First-principles data

At the DFT (r2SCAN) level, HP-bismuth sesquioxide(10-10) (top layer O, then O) shows an outer atoms move out from slab middle (O) of -0.59 Å. According to DFT (r2SCAN), the (101) surface of SrRu2P2 [I4/mmm] (ending in P over Ru) has an outer atoms move out from slab middle (P) of -0.02 Å. According to DFT (r2SCAN), Ti4CN3(01-15) [R-3m, #166] (top layer a half layer of N, then Ti, N, Ti and C) has an outer atoms move out from slab middle (N) of -0.08 Å. At the DFT (r2SCAN) level, Sr2BiIrO6(111) [P2_1/c, #14] (top layer O, then O and 2 O) shows an outer atoms move out from slab middle (O) of -0.49 Å. At the r²SCAN+rVV10 level, the (210) surface of Y3AlC3 [Pmma] (ending in Y3AlC3 over Y3AlC3) shows an outer atoms move out from slab middle (Y) of -0.06 Å and an outer atoms move out from slab middle (Al) of -0.10 Å. According to DFT (r2SCAN), Ca2P2Se6(100) [P2_1/c, #14] (top layer Se, then Se and Ca) has an outer atoms move out from slab middle (Se) of -0.13 Å. At the DFT (r2SCAN) level, a (11-20) slab of Li2(BH4)(NH2) [R-3, #148] (top layer H, then 2 H and Li) shows an outer atoms move out from slab middle (H) of 0.03 Å. At the DFT (r2SCAN) level, the (101) surface of Cs2CuF6 [I4/mmm] (ending in Cs over 3 F) shows an outer atoms move out from slab middle (Cs) of -0.08 Å. At the DFT (r2SCAN) level, the (0001) surface of Nb5Si3B [P63/mcm] (ending in half a plane of Nb2B over Nb3Si3) shows an outer atoms move out from slab middle (Nb) of -0.12 Å and an outer atoms move out from slab middle (B) of -0.76 Å. At the r²SCAN+rVV10 level, the (001) surface of SeO2 [P212121] (ending in O over Se) shows an outer atoms move out from slab middle (O) of -0.05 Å. At the DFT (r2SCAN) level, tetragonal scheelite bismuth vanadium tetraoxide(101) [I4_1/a, #88] (top layer Bi, then O) shows an outer atoms move out from slab middle (Bi) of -0.21 Å. At the DFT (r2SCAN) level, the (110) surface of ScPd [Pm-3m] (ending in ScPd over ScPd) shows an outer atoms move out from slab middle (Pd) of -0.23 Å and an outer atoms move out from slab middle (Sc) of 0.02 Å. According to r²SCAN+rVV10, Nb2Se9(1-10) [P-1, #2] (top layer Se, then Se and Se) has an outer atoms move out from slab middle (Se) of 0.01 Å. According to DFT (r2SCAN), Ni2FeGa(110) [Fm-3m, #225] (top layer Ni2FeGa, then Ni2FeGa) has an outer atoms move out from slab middle (Ni) of -0.13 Å, an outer atoms move out from slab middle (Fe) of 0.04 Å and an outer atoms move out from slab middle (Ga) of 0.14 Å. At the r²SCAN+rVV10 level, Ba2ZnS3(100) [Pnma, #62] (top layer a half layer of Ba, then S) shows an outer atoms move out from slab middle (Ba) of -0.45 Å. According to DFT (r2SCAN), the (10-11) surface of 4H-Ag [P63/mmc] (ending in half a plane of Ag over Ag and Ag) has an outer atoms move out from slab middle (Ag) of -0.14 Å.